Simulation summary

crystal	symmetry	system	theory	remark	result
ScAl3N4	Pmn21	temperature: 300	Boltzmann equation in r²SCAN	-	mean phonon thermal conductivity at 300 K calculated with the r2SCAN functional 61.0 W m-1 K-1; lattice contribution to the thermal conductivity along the least conducting axis at 300 K, calculated by solving the BTE with the r²SCAN functional 52.88 W m-1 K-1; lattice thermal conductivity anisotropy ratio κ_max/κ_min at 300 K (BTE, r2SCAN) 1.27; average frequency-normalised phonon linewidth at 300 K (Boltzmann transport, r2SCAN) 0.40 %; fractional contribution of intermode tunnelling to κ_ph at T = 300 K from the phonon Boltzmann equation in r2SCAN 1.00 %
trigonal CoPd2F9	#147	temperature: 300	Boltzmann equation in r²SCAN	without scattering by spins	mean phonon thermal conductivity at 300 K calculated with the r2SCAN functional 8.5 W m-1 K-1; lattice contribution to the thermal conductivity along the least conducting axis at 300 K, calculated by solving the BTE with the r²SCAN functional 7.39 W m-1 K-1; lattice thermal conductivity anisotropy ratio κ_max/κ_min at 300 K (BTE, r2SCAN) 1.46